Computed values

wurtzite AlN (P63mc), defect pair of Zn substituting for Al and Zr substituting for Al, charge +1, spin 1/2, about Cs symmetry, nucleus: N with 3 Al at 1.90 Å and 1 Zn at 2.18 Å, with the most spin by HSE06 → isotropic part of the nitrogen-14 hyperfine tensor 16.7 MHz, ¹⁴N dipolar HFCC A_dip (A∥ = A_iso + 2A_dip) 29.2 MHz, e²Qq/h (¹⁴N) 5.44 MHz, ηQ 0.00, site spin magnetisation (Voronoi-cell integration) 0.609 electrons, atomic s spin population ρs (PAW sphere) 0.014 electrons
BN (F-43m), Si on B's site next to a vacancy of N, charge -1, spin 1/2, about C1 symmetry, nucleus: N with 4 B at 1.55 to 1.58 Å, 1.55 Å from the atom with the most spin by DD-PBE0 on HSE06 geometries → isotropic part of the nitrogen-14 hyperfine tensor 10.7 MHz, ¹⁴N dipolar HFCC A_dip (A∥ = A_iso + 2A_dip) 2.24 MHz, site spin magnetisation (Voronoi-cell integration) 0.036 electrons